Within r²SCAN+rVV10, orthorhombic silicon disulfide in #72 is found to have a total magnetic moment per atom of 0.00 μB per atom.
β-TaON in P21/c was studied in r²SCANh, where its total magnetic moment per atom equals 0.00 μB per atom.
Within r²SCAN+rVV10, Cl8 Mg3 Tl2 in #166 is found to have a total magnetic moment per atom of 0.00 μB per atom.
Within r²SCAN+U, minrecordite (CaZn(CO3)2) is found to have a total magnetic moment per atom of 0.00 μB per atom.